First-principles data

formula & space group & system & theory & effective mass of electrons [m0] \\
\hline
As₂S₂Se & P2₁/c, No. 14 & sheet, thickness 1 layer & GLLB-SC & 0.69 \\